First-principles data

In$_2$PSb (P3m1), (11$\bar{2}$0) facet, 8.7 Å film by PBEsol -> EA 3.9 eV
B1 MgS, (001) facet, 15.7 Å film by HSE06@PBE -> computed direct band gap 4.122 eV
Ti2AlN (P63/mmc), neutral Ti vacancy, 32-atom cell, from the pure elements by LDA (remark: doubtful: it includes the strain energy of another functional's geometry) -> ΔE$_f$ 4.1 eV
CdTe, (110) facet, 11.5 Å film by PBEsol -> ionization energy 5.2 eV; vs measured: ionisation energy = 5.79 eV (single crystal, (110) face, 1x1 surface)